DFT results

Crystal  Space group  Method  Result
Zr$_{6}$Ni$_{2}$ON  C2/m  DFT-PBEsol  DOS within ~0.4 eV of E$_{F}$ 0.617 states/eV per atom; arithmetic mean of the Voigt and Reuss shear moduli 81.65 GPa; VRH-averaged elastic modulus E 210.7 GPa; maximum zone-centre phonon frequency ω$_{max}$ of the modelled cell 513.4 cm^-1; alloy formation enthalpy from the Cmcm parent compounds Zr$_{3}$NiO and Zr$_{3}$NiN -5.128 meV atom⁻¹; Poisson's ratio (Voigt–Reuss–Hill average) 0.290
Ti$_{6}$In$_{2}$ON  Fm-3m  WC  DOS within ~0.4 eV of E$_{F}$ 1.216 states/eV per atom
Lu$_{6}$In$_{3}$PN$_{2}$  C2/m  rev-vdW-DF2  DOS within ~0.4 eV of E$_{F}$ 0.407 states/eV per atom
AuGeSeS$_{2}$  C2/m  DFT-PBEsol  DOS within ~0.4 eV of E$_{F}$ 0.478 states/eV per atom
NbZr$_{3}$Ti$_{2}$N$_{6}$  P-3m1  DFT-PBEsol  DOS within ~0.4 eV of E$_{F}$ 0.384 states/eV per atom; arithmetic mean of the Voigt and Reuss shear moduli 169.2 GPa; VRH-averaged elastic modulus E 423.4 GPa; elastic stiffness constant C$_{11}$ 491.3 GPa; elastic stiffness constant C$_{12}$ 149.2 GPa; elastic stiffness constant C$_{13}$ 201.9 GPa
WPt$_{4}$Pd  Pmmm  DFT (LDA)  DOS within ~0.4 eV of E$_{F}$ 0.906 states/eV per atom
ordered Ta$_{0.8}$Nb$_{0.2}$  P-1  DFT-HSE06  DOS within ~0.4 eV of E$_{F}$ 1.062 states/eV per atom
Ti$_{5}$Pb  P2/m  DFT-r2SCAN  DOS within ~0.4 eV of E$_{F}$ 1.128 states/eV per atom; maximum zone-centre phonon frequency ω$_{max}$ of the modelled cell 282.2 cm^-1